Computed values

Ru(0001) on Sr-terminated orthorhombic perovskite-type SrZrO3(101) / r²SCAN+rVV10 with HSE06 band edges / electron barrier: 2.00 eV
KNb0.75Ta0.25O3/LaScO3 heterojunction on a (001) NdScO3 substrate / a dielectric-dependent hybrid + spin-orbit coupling / hole barrier from the first layer into the second: 0.141 eV / computed first layer's gap: 2.973 eV / computed second layer's gap: 6.184 eV
fcc Ni(111) contact to cubic GeTe(111) / r²SCAN+rVV10 with HSE06 band edges (remark: this method failed a lab check: a barrier's change between two metals on one substrate) / electron barrier: 0.13 eV / hole barrier: 0.15 eV
Ge0.78125Si0.21875/Ge0.40625Si0.59375 heterojunction on a (001) Ge substrate / HSE06 + spin-orbit coupling / electron barrier from the first layer into the second: -0.394 eV / hole barrier from the first layer into the second: 0.196 eV / computed first layer's gap: 0.813 eV / computed second layer's gap: 0.614 eV
cubic GaAs(110) on tetragonal CdSiAs2(110) / HSE06 hybrid DFT (remark: not checked against measurements) / valence offset (film less substrate): 0.18 eV / conduction offset (film less substrate): 0.06 eV
P63/mmc Mg(0001) on P4/mbm Ta3B2(100) / r²SCAN+rVV10 / work of separation: 2.46 J/m² / shortest distance across: 2.36 Å / contact potential: -0.44 eV
ferroelectric orthorhombic HfO2(100) grown on cubic TiC(100) / r²SCAN+rVV10 (remark: this method missed its lab check) / electronic permittivity of the film along the normal: 4.64
tetragonal SnO(001) grown on tetragonal Si3Ge(110) [diamond structure (100)] / r²SCAN+rVV10 / shortest distance across: 2.56 Å / interface dipole: -0.81 eV
Cmc21 Si2N2O(110) on Pca21 ZrO2(100) / r²SCAN+rVV10 / work of separation: 2.68 J/m² / shortest distance across: 1.66 Å / interface dipole: 0.66 eV
a-HfO2/largely disordered Ti3Sc interface, with 4.5 O/nm² at the interface / r2SCAN meta-GGA (remark: a learned potential made the glass; this method failed its lab check) / effective work function: 3.523 eV
W(110) on scheelite-type PbWO4(101) / r²SCAN+rVV10 with HSE06 band edges / electron barrier: 1.73 eV
InAs/AlSb on GaSb(001) / HSE06 + spin-orbit coupling / electron barrier from the first layer into the second: 1.389 eV / hole barrier from the first layer into the second: -0.195 eV / computed first layer's gap: 0.263 eV / computed second layer's gap: 1.456 eV [measured: the interface of AlSb with InAs: conduction band offset 1.35 eV (AlSb's edge is the higher, InAs Gamma minimum to AlSb X minima); the interface of InAs with AlSb: valence band offset 0.11 eV (AlSb's edge is the higher, 300 K)]
tetragonal PaAs2(001) contact to monoclinic Al2O3(100) / r²SCAN+rVV10 with HSE06 band edges (remark: this method failed a lab check: a barrier's change between two metals on one substrate) / electron barrier: 3.53 eV / hole barrier: 3.11 eV
cubic TmAu(110) grown on tetragonal Ga2AsP(100) [zincblende (110)] / r²SCAN+rVV10 / shortest distance across: 2.65 Å / interface dipole: -1.00 eV
InAlP2(001)/VSi2 interface / r²SCAN with HSE06 band edges (remark: this method failed a lab check: a barrier's change between two contacts on one III–V crystal; this method failed a lab check: a barrier's change between two nitrides or other such compounds on Si or Ge) / electron barrier: 1.23 eV / hole barrier: 1.00 eV
Fm-3m Co2FeAl(100) on I-4 ZnAl2Se4(100) / r²SCAN+rVV10 with HSE06 band edges (remark: this method failed a lab check: a barrier's change between two metals on one substrate) / electron barrier: 1.78 eV / hole barrier: 1.45 eV